Computed values

compound	symmetry	functional	remark	E_form [eV per atom]
orthorhombic CoZrSi	Pnma	PBEsol	-	-0.9
tetragonal RuY2F2	I4/mmm	vdW-DF2	doubtful: it includes the strain energy of another functional's geometry	-2.5